Calculated properties

| compound | space group | system | method | remark | result |
|---|---|---|---|---|---|
| orthorhombic Y2Co4SiGe | #38 | ↑↓↑↓ spin stacking of (010) planes | PBEsol | - | volume 15.2 Å³/atom |
| orthorhombic silver dicyanamide (AgC2N3) | #62 | (100) in-plane biaxial strain of +2.4%, no out-of-plane cell relaxation | HSE12s | - | computed smallest direct gap 5.310 eV |
| VPtGa | Cmcm | -3% uniaxial strain along [010] | HSE06 | - | density of states within about 0.4 eV of the Fermi level 0.289 states/eV per atom; largest spin moment on one atom 2.222 μB; uniaxial stress, positive in tension -7.575 GPa |
| C2N4O4S3 | C2/c | - | r2SCAN | doubtful: it includes the strain energy of another functional's geometry | energy of formation 0.21 eV/atom |
| monoclinic BeCuGaS3 | #9 | - | HSE06 | - | computed smallest direct gap 2.978 eV |
| tetragonal PbZn4Se5 | #139 | - | r2SCAN | - | energy of formation -0.46 eV/atom |
| tetragonal CoPd7 | #139 | - | PBEsol | - | lattice constant a 3.833 Å; lattice constant c 15.39 Å; density 11.81 g/cm³; mean distance to the nearest neighbour 2.679 Å |
| Lu6TeSSe | Cm | - | PBEsol | - | density of states within about 0.2 eV of the Fermi level 0.735 states/eV per atom |
| monoclinic Nb2Mo5 | #12 | +1.5% biaxial strain parallel to (001) | HISS | - | volume 16.2 Å³/atom |
| orthorhombic Ti4Pd2Si3Ge | #38 | - | HSE06 | - | density of states within about 0.2 eV of the Fermi level 0.333 states/eV per atom |
| rhombohedral Ca2SnI6 | #166 | - | rev-vdW-DF2 | - | mean electron mass 0.38 m_e |
| tetragonal Mn7Ru | #139 | - | PBEsol | - | energy of formation 0.01 eV/atom |